Q: What does r²SCAN ΔSCF on r²SCAN+rVV10 geometries give for an Al atom (bonded to 3 O, and to O of the surface) of intact adsorbed Al(OMe)3 on hydroxylated α-Al2O3(0001) surface with 15.3 bridging OH groups per nm² (surface coverage 0.73 nm⁻²) (remark: its lab check passed, but had no case like this)?
A: The ΔE_B(Al 2p3/2) relative to the substrate line is 0.81 eV, the initial-state term of ΔE_B(Al 2p3/2) relative to the substrate line is 0.31 eV and the screening component of the substrate-referenced aluminum 2p3/2 binding-energy shift is 0.50 eV.

Task: estimate the ωB97X-D3(BJ) result for the gas-phase oxidative addition Ru(cod)(CO)2 + HCl → RuH(cod)Cl(CO)2 (cod: 1,5-cyclooctadiene).
Answer: Ru Hirshfeld charge (first reactant) 0.24 e, Cl–H bond length (reacting bond, second reactant) 1.28 Å, Cl–H Mayer bond order in the second reactant (reacting bond) 0.99 and q_Hirshfeld(Cl) in reactant 2 -0.13 e

Task: estimate the RPBE//rev-vdW-DF2 result for Zr–F bond cleavage in ZrF* on Al-terminated D0₂₃-ZrAl3(110) (remark: this method puts whole depositions too far uphill).
Answer: energy change of the surface reaction, each species adsorbed on its own 0.84 eV

Q: What does r²SCAN-D4/SMD//B3LYP-D4 with no outer waters give for the aqueous-phase reaction [Pt(C2H8N2)(H2O)2]²⁺ + C2H8N2 → [Pt(C2H8N2)2]²⁺ + 2 H2O (ligand, in any protonation state: ethylenediamine) (remark: the same calculation in ωB97M-V/SMD missed its lab check; the method's mean absolute error on like measurements is 10.1 log units)?
A: The log10 of the complex formation constant at 25 °C is 29.9.

Q: What does harmonic transition-state theory on optB88-vdW//rev-vdW-DF2 give for the reaction Si2H6* → 2 SiH3* on Si-terminated Mo3Si(110) precovered with 7.4 Br per nm² (A = 1.35 nm²) (remark: the same calculation in rev-vdW-DF2 missed its lab check on clean surfaces' barriers; the layer rearranges into a higher form than its reference, and a lower one may exist; an adsorbed state may be short-lived; the saddle has no imaginary mode on a rigid slab; the saddle is mainly another motion than the bond's breaking)?
A: The 300 °C reverse rate constant per site at unit coverages, log10(k/s⁻¹) is -9.5.

Q: What does LAK on r²SCAN geometries give for a Ga atom (bonded to 4 O; 3.41 Å from the defect) at interstitial H (charge +1; as a hydroxyl; nearest metals Zn at 2.6 Å, In at 2.6 Å, In at 2.7 Å, Zn at 2.9 Å and Ga at 3.2 Å) in a-InGaZnO4 model prepared by cooling at 270 K/ps (remark: such values missed their lab check; a learned potential made the glass; includes a lasting rearrangement of the glass)?
A: The NQCC C_Q for Ga-71 is 12.0 MHz.

Task: estimate the HSE06 result for F(i) in fluorite CaF2 (spin state with total moment 0 μB for defect charge +1 and 1 μB for defect charge 0) (remark: the spin is unsure; may be a broken-symmetry spin state).
Answer: (+/0) level relative to the valence band maximum 0.77 eV and donor ionization energy (+/0) 8.67 eV

Task: estimate the HSE06 result for an Si2=N• dangling bond near the Si3N4/Si(001) interface (in the amorphous Si3N4, 3.3 Å away from interface 2) (remark: one site in one model; one charge is only metastable; the glass itself may hold the carrier; this method missed its lab check).
Answer: +1/0 CTL with respect to the VBM of Si -0.72 eV

Task: estimate the HSE06 on r²SCAN+rVV10 geometries result for an anatase TiO2/HfO2 (001) superlattice ((m, n) = (2, 1) cation layers, stress σ = 0, space group C2/c) (remark: not checked against measurements).
Answer: calculated band-gap energy 3.92 eV

Q: What does HSE06 give for Pt(Al) in wurtzite AlN (charge 0, spin 3/2, about C3v symmetry, nucleus: N with 4 Al at 1.88 to 1.90 Å, 4.8 Å from the atom with the most spin, mean of 9 alike)?
A: The integrated p spin density inside the atomic PAW sphere is 0.008 electrons.

Task: estimate the HSE06 result for the Ge(Zr)–Hf(Zr) center in monoclinic ZrO2 (charge +1, spin 1/2, about C1 symmetry, nucleus: Zr with 7 O at 2.03 to 2.22 Å, 2.22 Å from the atom with the most spin).
Answer: e²qQ/h (⁹¹Zr) -35.8 MHz, quadrupole asymmetry parameter 0.09, Voronoi spin population of the atom -0.011 electrons, s-orbital spin population in the atom's PAW sphere -0.002 electrons, integrated p spin density inside the atomic PAW sphere -0.001 electrons and integrated d spin density inside the atomic PAW sphere -0.008 electrons

Task: estimate the PBEsol at r²SCAN's lattice result for the C(Si)–Ga(Si) center in 4H-SiC (4H polytype, charge 0, Cs symmetry, local vibrational mode: the 3rd highest of 3, mostly of atoms other than the defect's C, in a phonon gap) (remark: its lab check passed, but had no case like this).
Answer: wave number within the harmonic approximation 692 cm^-1